First-principles data

r2SCAN run on monoclinic Li6B4O9 in No. 14 finished: elastic constant C46 = -0.5 GPa